Formula; Space group; System; Theory; Result; measured
tetragonal BiNb; P4/nmm, no. 129; -; DFT-r2SCAN; "density 9.98 g/cm³; cohesive energy 4.40 eV/atom; states at Fermi level 0.53 per eV per atom"; -
orthorhombic Sb4TeS5; Pmn2_1, no. 31; -; r2SCAN+D4; "density 4.69 g/cm³; energy above competing phases 20 meV/atom"; -
2H-GaAs; -; -; DFT-r2SCAN; "density 5.28 g/cm³; energy above competing phases 11 meV/atom; cohesive energy 3.30 eV/atom"; GaAs (F-43m): density 5.3 g/cm³ (298 K), cohesive energy 3.35 eV per atom (Born-Haber cycle)
trigonal Re3CN; P-3m1, no. 164; -; DFT-r2SCAN; "density 17.37 g/cm³; energy above competing phases 111 meV/atom; cohesive energy 6.98 eV/atom; states at Fermi level 0.38 per eV per atom"; -
LiCa3Ni4H12; Im-3m; -; DFT-r2SCAN; "density 3.79 g/cm³; energy above competing phases -4 meV/atom; states at Fermi level 0.16 per eV per atom"; -
tetragonal AlZnRb2As2Br; I-4m2, no. 119; -; DFT-r2SCAN; "density 4.23 g/cm³; energy above competing phases -14 meV/atom; cohesive energy 2.95 eV/atom"; -
monoclinic Cu3GeTaNb2O11; C2/c, no. 15; -; DFT-r2SCAN; "density 6.67 g/cm³; energy above competing phases 39 meV/atom; cohesive energy 5.87 eV/atom"; -
tetragonal Ce2O2Te; I4/mmm, no. 139; -; DFT-r2SCAN; "density 6.77 g/cm³; energy above competing phases -124 meV/atom; cohesive energy 6.39 eV/atom"; -
trigonal Al2MnSb2Te; P3m1, no. 156; -; r2SCAN+rVV10; "density 4.47 g/cm³; energy above competing phases 40 meV/atom; cohesive energy 3.48 eV/atom"; -
AlBO3; C2/c; -; DFT-r2SCAN; "density 3.55 g/cm³; energy above competing phases 54 meV/atom; cohesive energy 6.56 eV/atom"; -
orthorhombic Sr14Ge11N6; Pmmn, no. 59; -; r2SCAN+rVV10; "density 4.67 g/cm³; energy above competing phases 4 meV/atom; cohesive energy 4.07 eV/atom; states at Fermi level 0.20 per eV per atom"; -
Hf2V2WO12; Pbcn; -; DFT-r2SCAN; "density 4.67 g/cm³; energy above competing phases 5 meV/atom; cohesive energy 6.70 eV/atom"; -
AlNbO4; I41md; -; DFT-r2SCAN; "density 4.94 g/cm³; energy above competing phases 58 meV/atom; cohesive energy 6.58 eV/atom"; -
monoclinic Cu2Pb4Se5; C2/m, no. 12; -; DFT-r2SCAN; "density 7.94 g/cm³; energy above competing phases 44 meV/atom; cohesive energy 3.37 eV/atom"; -
Nb2MoSe; P42/nbc; -; DFT-r2SCAN; "density 8.98 g/cm³; energy above competing phases 360 meV/atom; cohesive energy 5.41 eV/atom; states at Fermi level 0.76 per eV per atom"; -
tetragonal VCuAg2O4; I-4, no. 82; -; r2SCAN+rVV10; "density 6.10 g/cm³; energy above competing phases 89 meV/atom; cohesive energy 4.64 eV/atom; states at Fermi level 0.05 per eV per atom"; -
tetragonal CrGeAsO6; P4_2nm, no. 102; -; r2SCAN+U; "density 5.78 g/cm³; energy above competing phases 10 meV/atom"; -
tetragonal PdRuMgSb; P4/nmm, no. 129; -; DFT-r2SCAN; "density 9.08 g/cm³; cohesive energy 4.04 eV/atom; states at Fermi level 0.414 per eV per atom"; -
cubic Mo4CoMgO8; F-43m, no. 216; -; DFT-r2SCAN; "density 6.34 g/cm³; energy above competing phases 147 meV/atom; cohesive energy 5.58 eV/atom"; -
triclinic MgK4P14; P1, no. 1; no spin; DFT-r2SCAN; "density 1.95 g/cm³; cohesive energy 3.18 eV/atom"; -
monoclinic Y5Si3O12N; P2_1/m, no. 11; -; DFT-r2SCAN; "density 4.72 g/cm³; energy above competing phases 23 meV/atom; cohesive energy 6.95 eV/atom"; -
monoclinic CsSbTe4; C2/c, no. 15; -; r2SCAN+rVV10; "density 5.13 g/cm³; energy above competing phases 99 meV/atom; cohesive energy 2.60 eV/atom"; -
cubic Al2Ag; Fm-3m, no. 225; -; DFT-r2SCAN; "density 4.86 g/cm³; cohesive energy 3.35 eV/atom; states at Fermi level 0.282 per eV per atom"; -
Li2Ga; Cmcm; -; DFT-r2SCAN; "density 3.00 g/cm³; energy above competing phases 20 meV/atom; cohesive energy 2.30 eV/atom; states at Fermi level 0.22 per eV per atom"; -
orthorhombic Ga2CaO4; Pnma, no. 62; -; DFT-PBEsol; "density 4.69 g/cm³; energy above competing phases 17 meV/atom"; -
triclinic W3Si2O13; P1, no. 1; -; r2SCAN+U; density 5.22 g/cm³; -
trigonal In11YN12; P3m1, no. 156; -; r2SCAN+rVV10; "density 6.80 g/cm³; energy above competing phases 26 meV/atom; cohesive energy 4.07 eV/atom; states at Fermi level 0.01 per eV per atom"; -
hexagonal In2SrAs2; P6_3/mmc, no. 194; -; DFT-r2SCAN; "density 5.44 g/cm³; energy above competing phases -62 meV/atom; cohesive energy 3.27 eV/atom; states at Fermi level 0.00 per eV per atom"; -
ZrNF; Pmmn; -; DFT-r2SCAN; "density 5.28 g/cm³; energy above competing phases 88 meV/atom; cohesive energy 6.52 eV/atom"; -
monoclinic Ga4NaSiP3; Cm, no. 8; -; DFT-r2SCAN; "density 3.88 g/cm³; energy above competing phases 71 meV/atom; cohesive energy 3.37 eV/atom; states at Fermi level 0.08 per eV per atom"; -
MoNiAl4; F222; -; DFT-r2SCAN; "density 5.14 g/cm³; energy above competing phases 117 meV/atom; cohesive energy 4.48 eV/atom; states at Fermi level 0.01 per eV per atom"; -
orthorhombic TaTiNdO6; Pna2_1, no. 33; -; DFT-r2SCAN; "density 7.05 g/cm³; energy above competing phases -17 meV/atom"; -